Calculated properties

A Zn atom (bonded to 4 O; 3.50 Å from the defect) at an O vacancy holding one H (charge -1; as H on metal; the missing O was bonded to 2 In and 1 Ga; nearest metals Ga at 2.0 Å, In at 2.6 Å, In at 2.9 Å, Ga at 2.9 Å and Zn at 3.3 Å) in low-density a-InGaZnO<sub>4</sub> (ρ = 5.53 g/cm³) was studied in DFT (r2SCAN) (remark: not checked against measurements; a learned potential made the glass; metals trap two of the electrons, and in HSE06 such forms are almost never as stable as charge +1; without the cell's charged background, about 0.2 eV higher per unit of positive charge; with the core hole its sign may differ), where its Zn 1s binding energy shift in the initial-state approximation, relative to the Zn mean in the pristine film equals 0.35 eV and its Zn 1s BE shift (initial state only, same atom, defective minus pristine) equals 0.23 eV.
Within DFT (r2SCAN), a Zn atom (bonded to 4 O; 3.44 Å from the defect) at an O vacancy holding one H (charge -1; as H on metal; the missing O was bonded to 4 Zn; nearest metals Zn at 1.9 Å, Zn at 2.1 Å, Zn at 2.1 Å, Zn at 2.8 Å and Zn at 3.0 Å) in amorphous multicomponent oxide with In, Ga and Zn cations in a mole ratio of 1:1:4 (remark: not checked against measurements; a learned potential made the glass; it may ionize in a larger cell; metals trap two of the electrons, and in HSE06 such forms are almost never as stable as charge +1; without the cell's charged background, about 0.2 eV higher per unit of positive charge; with the core hole its sign may differ) is found to have a Zn 1s binding energy shift in the initial-state approximation, relative to the Zn mean in the pristine film of -0.33 eV and a Zn 1s BE shift (initial state only, same atom, defective minus pristine) of 0.02 eV.
Within DFT (r2SCAN), a Zn atom (bonded to 4 O; 3.98 Å from the defect) at an O vacancy (charge +2; the missing O was bonded to 1 In, 1 Ga and 2 Zn; nearest metals Zn at 2.0 Å, Zn at 2.3 Å, In at 2.6 Å, Ga at 2.6 Å and In at 3.3 Å) in amorphous multicomponent oxide with In, Ga and Zn cations in a mole ratio of 3:1:2 (remark: not checked against measurements; a learned potential made the glass; without the cell's charged background, about 0.2 eV higher per unit of positive charge; with the core hole its sign may differ) is found to have a Zn 1s binding energy shift in the initial-state approximation, relative to the Zn mean in the pristine film of -0.20 eV and a Zn 1s BE shift (initial state only, same atom, defective minus pristine) of -0.03 eV.
Within DFT (r2SCAN), a Zn atom (bonded to 4 O; 3.56 Å from the defect) at an O vacancy (charge +2; the missing O was bonded to 4 Zn; nearest metals Zn at 1.9 Å, Zn at 2.3 Å, Zn at 2.3 Å, Zn at 2.6 Å and Zn at 3.1 Å) in amorphous ternary oxide containing indium and zinc in a mole ratio of 1 to 5 (remark: not checked against measurements; a learned potential made the glass; without the cell's charged background, about 0.2 eV higher per unit of positive charge; with the core hole its sign may differ) is found to have a Zn 1s binding energy shift in the initial-state approximation, relative to the Zn mean in the pristine film of -0.29 eV and a Zn 1s BE shift (initial state only, same atom, defective minus pristine) of -0.14 eV.
Within DFT (r2SCAN), a Zn atom (bonded to 3 O and 1 H; to 4 O without the defect; 1.74 Å from the defect) at an O vacancy holding one H (charge -1; as H on metal; the missing O was bonded to 1 In, 1 Ga and 2 Zn; nearest metals Ga at 1.5 Å, In at 1.9 Å, Zn at 2.2 Å, In at 3.0 Å and In at 3.6 Å) in amorphous multicomponent oxide with In, Ga and Zn cations in a mole ratio of 2:1:2 (remark: not checked against measurements; a learned potential made the glass; metals trap two of the electrons, and in HSE06 such forms are almost never as stable as charge +1; without the cell's charged background, about 0.2 eV higher per unit of positive charge; with the core hole its sign may differ) is found to have a Zn 1s binding energy shift in the initial-state approximation, relative to the Zn mean in the pristine film of 0.68 eV and a Zn 1s BE shift (initial state only, same atom, defective minus pristine) of 0.65 eV.
A Zn atom (bonded to 4 O; 3.43 Å from the defect) at an O vacancy holding one H (charge -1; as H on metal; the missing O was bonded to 4 Zn; nearest metals Zn at 1.3 Å, Zn at 1.7 Å, Zn at 1.7 Å, Zn at 2.8 Å and In at 3.3 Å) in amorphous In-Zn oxide (In:Zn = 1:3) was studied in DFT (r2SCAN) (remark: not checked against measurements; a learned potential made the glass; it may ionize in a larger cell; metals trap two of the electrons, and in HSE06 such forms are almost never as stable as charge +1; includes a lasting rearrangement of the glass; without the cell's charged background, about 0.2 eV higher per unit of positive charge; with the core hole its sign may differ), where its Zn 1s binding energy shift in the initial-state approximation, relative to the Zn mean in the pristine film equals 0.27 eV and its Zn 1s BE shift (initial state only, same atom, defective minus pristine) equals 0.04 eV.
A Zn atom (bonded to 4 O and 1 H; to 5 O without the defect; 2.01 Å from the defect) at an O vacancy holding one H (charge +1; as H on metal; the missing O was bonded to 1 In, 2 Ga and 1 Zn; nearest metals Ga at 1.8 Å, Zn at 2.0 Å, Ga at 2.3 Å, In at 2.6 Å and In at 3.3 Å) in amorphous multicomponent oxide with In, Ga and Zn cations in a mole ratio of 2:1:3 was studied in DFT (r2SCAN) (remark: not checked against measurements; a learned potential made the glass; without the cell's charged background, about 0.2 eV higher per unit of positive charge; with the core hole its sign may differ), where its Zn 1s binding energy shift in the initial-state approximation, relative to the Zn mean in the pristine film equals 0.10 eV and its Zn 1s BE shift (initial state only, same atom, defective minus pristine) equals 0.17 eV.
Within DFT (r2SCAN), a Zn atom (bonded to 4 O; 3.43 Å from the defect) at an O vacancy holding one H (charge +1; as H on metal; the missing O was bonded to 2 In and 2 Zn; nearest metals Zn at 2.0 Å, Zn at 2.1 Å, In at 2.1 Å, In at 2.4 Å and Zn at 3.4 Å) in amorphous ternary oxide containing indium and zinc in a mole ratio of 1 to 2 (remark: not checked against measurements; a learned potential made the glass; without the cell's charged background, about 0.2 eV higher per unit of positive charge; with the core hole its sign may differ) is found to have a Zn 1s binding energy shift in the initial-state approximation, relative to the Zn mean in the pristine film of -0.10 eV and a Zn 1s BE shift (initial state only, same atom, defective minus pristine) of 0.15 eV.